Formula; Symmetry; Method; Remark; Result
Ir₆Ti₅V; Immm, #71; r2SCAN; -; "maximum atomic magnetic moment μ_max 1.50 Bohr magnetons; net magnetization 0.00 T; Fermi-level spin polarization magnitude 0.00 %; energy change from FM to the most stable non-FM ordering -28 meV per magnetic atom"
GdIr; Cmcm; r2SCAN; the magnetic order is undecided; "maximum atomic magnetic moment μ_max 7.06 Bohr magnetons; net magnetization 0.00 T; Fermi-level spin polarization magnitude 0.00 %; energy change from FM to the most stable non-FM ordering -3 meV per magnetic atom"
Cu₁₆La₇O₃₂Zn; P1, #1; HSE06; the magnetic order is undecided; "maximum atomic magnetic moment μ_max 0.71 Bohr magnetons; net magnetization 0.12 T; energy change from FM to the most stable non-FM ordering 0.0 meV per magnetic atom"
Al₂O₉V₄; C2/c, #15; r²SCAN+U; the magnetic order is undecided; "maximum atomic magnetic moment μ_max 1.51 Bohr magnetons; net magnetization 0.00 T"